formula  space group  theory  calculated energy gap [eV]  observed
alpha-gallium sesquioxide  #167  HSE06@PBE  4.40  band gap 5.1 eV (α, corundum)